We ran PBEsol+D3(BJ) on a sheet of In2SeS (P63mc) (1 layer) (remark: doubtful: it includes the strain energy of another functional's geometry) and found that its E_f is -0.41 eV per atom.

When the (010) face of Li2AgBr3 (C2/m, No. 12) (18.0 Å thick film) is calculated with PBE+D3(BJ), the conduction band minimum below the vacuum level is 3.30 eV.

When substitutional oxygen on the nitrogen site (ON) (next to 4 Ti and 2 Zr) in ZrTiN2 (P4/mmm, No. 123) (doped with 25% oxygen) is calculated with GGA-PBEsol, the mean density of states in a window of roughly ±0.4 eV centred on EF is 0.497 states/eV per atom.

We ran PET-MAD-S 1.6+D3(BJ) (machine-learned potential) on neutral antisite zinc on the magnesium sublattice (ZnMg) (site 2 of 2) in Mg2Zn3S5 (Cm, No. 8) (supercell size: 30 atoms, reference: pure elements) and found that its defect formation energy is 1.30 eV.

We ran HSE on neutral carbon in an interstitial position (C_i) in Cu2FeSnSe4 (I-42m, No. 121) (supercell of 32 atoms) (remark: doubtful) and found that its total spin moment per cell is 0.662 μB.

We ran PET-OMat-S (machine-learned potential) on substitutional tin on the gallium site (Sn_Ga) (site 5 of 5) in GaVC2 (P1, No. 1) (1/10 substitution) and found that its substitution energy is 0.23 eV.

We ran LDA on AgAu3 (P-3m1, No. 164) and found that its mean density of states in a window of roughly ±0.4 eV centred on EF is 0.277 states/eV per atom, its highest phonon frequency at q = 0 for the cell used in the calculation is 173.6 cm-1 and its mixing energy relative to Au and Ag in the P63/mmc structure is -24.87 meV atom⁻¹.

When the (110) face of chalcopyrite CdSnAs2 (6.5 Å thick film) is calculated with GGA-PBEsol, the conduction band minimum below the vacuum level is 4.75 eV. In the lab, CdSnAs2 (I-42d) shows an electron affinity of 4.9 eV.

We ran GGA-PBE on the (110) surface of NbMoCr2N2 (P4mm) (8.5 Å film) (remark: doubtful) and found that its workfunction is 3.95 eV.

When neutral hydrogen in an interstitial position (H_i) in ZnCdAl4O8 (F-43m, No. 216) (supercell of 28 atoms) is calculated with LDA (remark: doubtful), the total spin moment per cell is 0.000 μB and the maximum spin magnetic moment on a single atom is 0.000 μB.

When substitutional lanthanum on the zirconium site (LaZr) in Mg2Zr3O8 (P63mc, No. 186) (1/6 substitution) is calculated with GGA-PBE, the cell length a is 6.547 Å, the c-axis lattice parameter is 9.228 Å, the average nearest-neighbor distance at the 6-coordinate dopant site is 2.384 Å and the volume change per atom is 0.876 %.

We ran MACE-MPA-0+D3(BJ) (machine-learned potential) on RbAsO2 (Pbcm, No. 57) and found that its E_f is -1.70 eV per atom.

We ran SevenNet-0+D3(BJ) (machine-learned potential) on substitutional fluorine on the oxygen site (FO) (6-fold site) in A-type Y2O3 (P-3m1, No. 164) (doped at 1 in 18, biaxially strained by +1% in the (0001) plane) and found that its substitution energy is 0.47 eV.

We ran r²SCAN on the (001) face of Sr2CuO3 (Immm, No. 71) (12.7 Å thick film) and found that its γ_surf is 0.72 J/m^2.

When ScGaAl2N4 (Pm) is calculated with GW (G0W0@PBE), the theoretical bandgap energy is 4.41 eV.

We ran PET-MAD-S 1.6+D3(BJ) (machine-learned potential) on the (100) face of HfGeO4 (I-4m2, No. 119) (3.9 Å thick film) and found that its γ_surf is 1.03 J/m^2.

When TiPtSi2 (Pmc21, No. 26) is calculated with r²SCAN, the mean density of states in a window of roughly ±0.2 eV centred on EF is 0.387 states/eV per atom.

We ran AM05 on a film, in (100) orientation, of RhCo (approximately 8 Å in thickness, {0001}-oriented in the parent hexagonal frame, nickel in place of the outermost cobalt) and found that its workfunction is 4.98 eV.

When GeSi8C3 (P3m1, No. 156) is calculated with GGA-PBEsol, the cell length a is 3.392 Å and the c-axis lattice parameter is 17.82 Å.

We ran GGA-PBEsol on the (100) surface of AgCuAl (Imm2) (9.1 Å film) and found that its γ_surf is 1.54 J/m^2.

We ran GGA-PBE on the (010) face of Sc2In2AlN5 (Imm2, No. 44) (9.2 Å thick film) and found that its conduction band minimum below the vacuum level is 3.19 eV.

We ran GGA-PBEsol on the (100) face of beta-InGaO3 (12.7 Å thick film) and found that its IP is 6.74 eV.

When the (001) face of baddeleyite (ZrO2) (8.0 Å thick film) is calculated with LDA (remark: doubtful: it includes the strain energy of another functional's geometry), the γ_surf is 1.70 J/m^2. Measurements on ZrO2 (monoclinic, P21/c) find a mean surface energy of 2.9 J/m² (surface enthalpy, hydrated surface, averaged over facets, calorimetry on nanoparticles).

When neutral lithium in an interstitial position (Li_i) in Fe2O3 (R-3c, No. 167) (supercell of 40 atoms) is calculated with HSEsol, the total spin moment per cell is 15 μB and the maximum spin magnetic moment on a single atom is 0.863 μB.